Simulation summary

C5H4Br2CuN in P21/c / r²SCAN+rVV10 / me* along b: 4.3 m_0
Cs4Pr3BiS8 in R-3m / r²SCAN+rVV10 / me* in the ab plane: 0.57 m_0 / c-axis electron effective mass: 0.65 m_0
Ca2GaRhO5 in Cmc21 / r²SCAN / me* along b: 0.80 m_0 / electron effective mass along a: 1.3 m_0 / c-axis electron effective mass: 1.8 m_0
C7H12O10SZn in Cc / r²SCAN+rVV10 / c-axis electron effective mass: 4.2 m_0
Cu2CdSiS4 in I-42m / r²SCAN / me* in the ab plane: 0.22 m_0 / c-axis electron effective mass: 0.26 m_0
Na3Li5Cl8 in R-3m / r²SCAN / me* in the ab plane: 0.46 m_0 / c-axis electron effective mass: 0.45 m_0
Ba4MgSi2N6 in Fddd / r²SCAN / electron effective mass along a: 0.57 m_0 / c-axis electron effective mass: 0.80 m_0 / me* along b: 1.8 m_0
La2O2Se in P-3m1 / r²SCAN / me* in the ab plane: 0.98 m_0 / c-axis electron effective mass: 1.1 m_0
AgMnS2 in P-1 / r²SCAN / effective mass mn* for electrons 21° away from [1−1−1]: 0.24 m_0 / effective mass mn* for electrons 27° away from [111]: 0.45 m_0 / effective mass mn* for electrons 19° away from [01−1]: 3.5 m_0
K2PtO2 in Immm / r²SCAN / me* along b: 1.8 m_0 / electron effective mass along a: 3.7 m_0 / c-axis electron effective mass: 25 m_0
BaB4S7 in Pmn21 / r²SCAN / electron effective mass along a: 0.34 m_0 / c-axis electron effective mass: 0.79 m_0 / me* along b: 4.0 m_0
Lu5Tc2O12 in C2/m / r²SCAN / electron effective mass in a direction tilted 2 degrees from the a axis: 1.4 m_0 / me* along b: 3.7 m_0 / electron mass 2° off the ab-plane normal: 9.1 m_0
SrCoN3 in C2/m / r²SCAN / electron effective mass in a direction tilted 7 degrees from the a axis: 3.2 m_0 / me* along b: 8.5 m_0 / electron mass 7° off the ab-plane normal: 24 m_0
Sc2OCl3 in C2/m / r²SCAN+rVV10 / electron effective mass in a direction tilted 2 degrees from the a axis: 5.7 m_0 / me* along b: 10 m_0 / electron mass 2° off the ab-plane normal: 11 m_0
VO2F in Pnma / r²SCAN+rVV10 / me* along b: 2.4 m_0 / c-axis electron effective mass: 7.6 m_0 / electron effective mass along a: 13 m_0
C10H15LiO2S in P-1 / r²SCAN+rVV10 / electron effective mass in a direction tilted 2 degrees from the a axis: 2.6 m_0 / electron effective mass in a direction tilted 16 degrees from the c axis: 27 m_0
Na3SiO3(OH)·H2O in P21/c / r²SCAN / effective mass mn* for electrons 3° away from [10−1]: 0.47 m_0 / electron effective mass perpendicular to that direction: 0.49 m_0
NaCrHfS4 in P2/m / r²SCAN / me* along b: 0.27 m_0 / electron effective mass in a direction tilted 21 degrees from the a axis: 6.7 m_0 / effective mass mn* for electrons 20° away from [101]: 22 m_0
Pr4O3I4 in Pmm2 / r²SCAN+rVV10 / me* along b: 0.79 m_0 / electron effective mass along a: 0.89 m_0 / c-axis electron effective mass: 1.2 m_0
TlGeClF6 in P1 / r²SCAN / electron effective mass in a direction tilted 2 degrees from the a axis: 0.31 m_0 / electron mass 3° off the ab-plane normal: 0.73 m_0 / electron effective mass at 11° from the normal to the ac plane: 0.97 m_0
CrMoO4F in P4/nmm / r²SCAN+U / me* in the ab plane: 3.8 m_0 / c-axis electron effective mass: 1.2 m_0
AgGeSbO5 in C2/c / r²SCAN / me* along b: 0.29 m_0 / effective mass mn* for electrons 6° away from [101]: 0.32 m_0 / effective mass mn* for electrons 10° away from [10−1]: 0.35 m_0
SrGdO(BO3) in Pnma / r²SCAN / me* along b: 0.43 m_0 / c-axis electron effective mass: 0.71 m_0 / electron effective mass along a: 0.74 m_0
RuS2 in Pnnm / r²SCAN / c-axis electron effective mass: 0.38 m_0 / electron effective mass along a: 0.39 m_0 / me* along b: 1.4 m_0